With DFT-r2SCAN, we obtain for a Ga atom (bonded to 4 O; 3.61 Å from the defect) at interstitial H (charge -1; as a hydroxyl; nearest metals Zn at 2.4 Å, Ga at 2.5 Å, Ga at 2.7 Å, Zn at 2.9 Å and Zn at 2.9 Å) in amorphous InGaZnO4 (remark: not checked against measurements; a learned potential made the glass; it may ionize in a larger cell; metals trap two of the electrons, and in HSE06 such forms are almost never as stable as charge +1; without the cell's charged background, about 0.2 eV higher per unit of positive charge; with the core hole its sign may differ) an initial-state Ga 1s binding-energy shift (relative to its element's mean in the defect-free film) of -0.11 eV and an initial-state Ga 1s binding-energy shift (relative to the same atom without the defect) of -0.06 eV.